DFT results

- indium gallium zinc oxide (space group P2/m), aluminum–nitrogen defect pair (Al_Ga–N_O), Ga and Zn ordered in rows, charge +2, spin 1/2, on the O site with 2 Ga and 2 Zn at a mean 1.99 Å, about Cs symmetry, nucleus: O with 2 Ga at 1.87 to 2.17 Å and 2 Zn at 1.97 to 2.00 Å, 3.29 Å from the atom with the most spin, mean of 2 alike: HSE06 hybrid DFT ¹⁷O A-tensor eigenvalue of smallest magnitude -0.80 MHz, intermediate-magnitude principal value of the ¹⁷O hyperfine tensor -0.86 MHz, principal component of A(¹⁷O) with the largest absolute value -7.81 MHz, core-polarization contribution to the ¹⁷O isotropic hyperfine coupling constant 1.80 MHz
- hafnon (hafnium(IV) silicate), fluorine substitutional on oxygen, charge 0, spin 1/2, about Cs symmetry, nucleus: O with 1 Si at 1.61 Å and 2 Hf at 2.17 Å, 1.61 Å from the atom with the most spin: HSE06 hybrid DFT (remark: this charge is never the stable one) ¹⁷O A-tensor eigenvalue of smallest magnitude -56.6 MHz, intermediate-magnitude principal value of the ¹⁷O hyperfine tensor -57.9 MHz, principal component of A(¹⁷O) with the largest absolute value -85.1 MHz, core-polarization contribution to the ¹⁷O isotropic hyperfine coupling constant 5.89 MHz
- monoclinic hafnium(IV) oxide, oxygen–oxygen defect pair (O_i–O_i), charge +1, spin 1/2, about C1 symmetry, nucleus: O with 1 O at 1.46 Å and 3 Hf at 2.11 to 2.37 Å, part of the defect, 3.79 Å from the atom with the most spin: HSE06 hybrid DFT ¹⁷O A-tensor eigenvalue of smallest magnitude 0.42 MHz, intermediate-magnitude principal value of the ¹⁷O hyperfine tensor 0.76 MHz, principal component of A(¹⁷O) with the largest absolute value 1.06 MHz, core-polarization contribution to the ¹⁷O isotropic hyperfine coupling constant -0.12 MHz
- beta-Ga2O3 (space group C2/m), N on O's site next to N on O's site, charge +1, spin 1/2, on the O site with 3 Ga at a mean 1.87 Å and the O site with 3 Ga at a mean 1.87 Å, about C2h symmetry, nucleus: O with 4 Ga at 1.87 to 2.08 Å, 2.7 Å from the atom with the most spin, mean of 4 alike: HSE06 hybrid DFT (remark: this charge is never the stable one) ¹⁷O A-tensor eigenvalue of smallest magnitude 5.48 MHz, intermediate-magnitude principal value of the ¹⁷O hyperfine tensor -5.55 MHz, principal component of A(¹⁷O) with the largest absolute value 6.16 MHz, core-polarization contribution to the ¹⁷O isotropic hyperfine coupling constant 2.74 MHz
- alpha-quartz silicon(IV) oxide, platinum substitutional on silicon, charge +1, spin 1/2, about C2 symmetry, nucleus: O with 1 Si at 1.68 Å and 1 Pt at 1.83 Å, 1.83 Å from the atom with the most spin, mean of 2 alike: HSE06 hybrid DFT (remark: the ground state is unsure) ¹⁷O A-tensor eigenvalue of smallest magnitude 13.1 MHz, intermediate-magnitude principal value of the ¹⁷O hyperfine tensor 36.2 MHz, principal component of A(¹⁷O) with the largest absolute value -43.4 MHz, core-polarization contribution to the ¹⁷O isotropic hyperfine coupling constant 8.38 MHz
- monoclinic ZrO2 (space group P21/c), La on Zr's site, charge 0, spin 1/2, about C1 symmetry, nucleus: O with 1 O at 2.10 Å and 4 Zr at 2.21 to 2.47 Å, 2.1 Å from the atom with the most spin: HSE06 hybrid DFT (remark: a lower, rearranged state exists) ¹⁷O A-tensor eigenvalue of smallest magnitude 0.09 MHz, intermediate-magnitude principal value of the ¹⁷O hyperfine tensor 1.05 MHz, principal component of A(¹⁷O) with the largest absolute value -221 MHz, core-polarization contribution to the ¹⁷O isotropic hyperfine coupling constant 63.6 MHz
- sapphire (aluminum(III) oxide), silicon–hydrogen defect pair (Si_Al–H_i), charge +1, spin 1/2, about C1 symmetry, nucleus: O with 4 Al at 1.84 to 1.98 Å and 1 H at 2.03 Å, 2.03 Å from the atom with the most spin: HSE06 hybrid DFT (remark: this charge is never the stable one) ¹⁷O A-tensor eigenvalue of smallest magnitude -29.2 MHz, intermediate-magnitude principal value of the ¹⁷O hyperfine tensor -29.3 MHz, principal component of A(¹⁷O) with the largest absolute value -56.4 MHz, core-polarization contribution to the ¹⁷O isotropic hyperfine coupling constant 6.64 MHz
- rutile (titanium(IV) oxide), hydrogen–hydrogen defect pair (H_i–H_i), charge +1, spin 1/2, about C1 symmetry, nucleus: O with 3 Ti at 1.85 to 2.04 Å, 2.04 Å from the atom with the most spin: HSE06 hybrid DFT (remark: this charge is never the stable one) ¹⁷O A-tensor eigenvalue of smallest magnitude 0.11 MHz, intermediate-magnitude principal value of the ¹⁷O hyperfine tensor 7.81 MHz, principal component of A(¹⁷O) with the largest absolute value 9.61 MHz, core-polarization contribution to the ¹⁷O isotropic hyperfine coupling constant -1.02 MHz
- magnesium monoxide, oxygen vacancy defect, charge +1, spin 1/2, about Oh symmetry, nucleus: O with 6 Mg at 2.09 to 2.11 Å, 4.65 Å from the atom with the most spin, mean of 12 alike: HSE06 hybrid DFT ¹⁷O A-tensor eigenvalue of smallest magnitude -0.95 MHz, intermediate-magnitude principal value of the ¹⁷O hyperfine tensor -0.97 MHz, principal component of A(¹⁷O) with the largest absolute value -1.34 MHz, core-polarization contribution to the ¹⁷O isotropic hyperfine coupling constant 0.04 MHz
- bixbyite In2O3 (space group Ia-3), N on O's site next to Si on In's site, charge +1, spin 1/2, on the In site with 6 O at a mean 2.19 Å, about C1 symmetry, nucleus: O with 1 Si at 1.68 Å and 2 In at 2.47 to 2.48 Å, 2.74 Å from the atom with the most spin: HSE06 hybrid DFT (remark: this charge is never the stable one) ¹⁷O A-tensor eigenvalue of smallest magnitude -2.08 MHz, intermediate-magnitude principal value of the ¹⁷O hyperfine tensor -2.47 MHz, principal component of A(¹⁷O) with the largest absolute value -22.5 MHz, core-polarization contribution to the ¹⁷O isotropic hyperfine coupling constant 5.32 MHz
- sinoite (disilicon dinitride oxide), carbon–vacancy defect pair (C_N–Vac_N), charge -1, spin 1/2, about C1 symmetry, nucleus: O with 2 Si at 1.62 to 1.64 Å, 1.64 Å from the atom with the most spin: HSE06 hybrid DFT ¹⁷O A-tensor eigenvalue of smallest magnitude -25.0 MHz, intermediate-magnitude principal value of the ¹⁷O hyperfine tensor -25.8 MHz, principal component of A(¹⁷O) with the largest absolute value -45.3 MHz, core-polarization contribution to the ¹⁷O isotropic hyperfine coupling constant 4.68 MHz
- wurtzite ZnO (space group P63mc), vacancy of O next to a vacancy of Zn, charge +1, spin 1/2, about C1 symmetry, nucleus: O with 4 Zn at 1.96 to 1.98 Å, 3.02 Å from the atom with the most spin: HSE06 hybrid DFT ¹⁷O A-tensor eigenvalue of smallest magnitude 1.48 MHz, intermediate-magnitude principal value of the ¹⁷O hyperfine tensor 1.56 MHz, principal component of A(¹⁷O) with the largest absolute value -14.4 MHz, core-polarization contribution to the ¹⁷O isotropic hyperfine coupling constant 4.38 MHz
- HfZrO4 (space group Pc), vacancy of O next to a vacancy of O, polar orthorhombic phase, Hf and Zr in alternate (001) planes, charge +1, spin 1/2, on the O site with 1 Hf and 2 Zr at a mean 2.11 Å and the O site with 2 Hf and 2 Zr at a mean 2.19 Å, about C1 symmetry, nucleus: O with 2 Zr at 2.06 to 2.13 Å and 1 Hf at 2.15 Å, 2.13 Å from the atom with the most spin: HSE06 hybrid DFT ¹⁷O A-tensor eigenvalue of smallest magnitude -4.62 MHz, intermediate-magnitude principal value of the ¹⁷O hyperfine tensor -4.77 MHz, principal component of A(¹⁷O) with the largest absolute value -13.3 MHz, core-polarization contribution to the ¹⁷O isotropic hyperfine coupling constant 1.99 MHz